HSE06 ΔSCF on r²SCAN+rVV10 geometries gives a C atom (bonded to H and 2 C, and to Si of the surface) of intact adsorbed MgCp2 on dehydrated a-SiO2 (strained, exposed Si sites, 1.4 free OH nm⁻²) (coverage 0.69 per nm²) (remark: its lab check passed, but had no case like this; one small patch, and a learned potential made the glass; the surface is metastable, as it has a lower form; partly dissociated, with a bond stretched by over 18%; at best metastable, as a reacted form is lower) a BE(C 1s) relative to E_vac of the surface prior to adsorption (single-line experimental calibration) of 290.79 eV.
DFT-r2SCAN predicts that an O atom (bonded to 1 In and 3 Zn; to 1 In and 2 Zn without the defect; 2.76 Å from the defect) at interstitial H (charge -1; as H on metal; nearest metals Zn at 1.6 Å, In at 1.9 Å, In at 3.1 Å, In at 3.3 Å and Zn at 3.5 Å) in amorphous In-Ga-Zn-O (In:Ga:Zn = 2:1:3) (remark: such values missed their lab check; a learned potential made the glass; usually not the lowest form at this charge) has a ¹⁷O quadrupole coupling constant (C_Q) of -3.18 MHz and a quadrupolar asymmetry parameter ηQ of 0.25.
DFT-HSE06 predicts that strontium incorporated on the zinc sublattice (Sr_Zn) in wurtzite ZnO (neutral) has a Sr–O distance to the 3 nearest O neighbors of 2.28 Å, a Sr–O bond-stretching stiffness for each of the 3 O atoms closest to Sr of 7.3 eV/Å², a d(Sr–O) for the 4th nearest O atom of 2.33 Å and a k_stretch(Sr–O) for the 4th nearest O of 5.8 eV/Å².
PBEsol ΔSCF on r²SCAN+rVV10 geometries gives a C atom (in C7H9Mn; bonded to 3 H and C) of the adsorbed product of the step Si-H* + Mn(EtCp)2 → Si-Mn(EtCp)* + EtCpH on H-terminated Si(100)-(2×1) (one H per dimer atom) (coverage 0.85 per nm²) (remark: not checked against measurements; the free molecule's spin state is unsure; the product may have lower forms) a ΔBE(C 1s) vs. gas-phase CH4 (reference C bonded to 4 H) of -0.95 eV.